Simulation summary

| Formula | Space group | System | Theory | (0001) out-of-plane strain [%] |
|---|---|---|---|---|
| HgRb2Cs2Sb2 | R-3m | +2% biaxial strain in the (0001) plane | HSE06 | -0.841 |
| NiCoTi2Si2 | R3m | +3% biaxial strain in the (0001) plane | r2SCAN | -3.251 |
| TaSn3SSe7 | P3m1 | -1% biaxial strain in the (0001) plane | r²SCAN+D3(BJ) | 0.653 |
| RuSr2BaSb2O6 | P3m1 | +1% biaxial strain in the (0001) plane | r2SCAN | -0.495 |
| Mg4S2SeTe | P3m1 | -1% biaxial strain in the (0001) plane | PBEsol | 1.069 |
| CoNi3 | P-6m2 | +1% biaxial strain in the (0001) plane | r2SCAN | -0.612 |
| Pd2ZrBaSb2 | P-3m1 | +3% biaxial strain in the (0001) plane | r2SCAN | -2.607 |
| Ag2WBr6 | R-3 | +1.5% biaxial strain in the (0001) plane | r²SCAN+rVV10 | -1.052 |